DFT results

GGA-PBEsol gives ordered Hf₀.₅Zr₀.₅CrCN [P3m1, trigonal] (2:2 superlattice) a net spin moment of 0.42 μ_B/atom.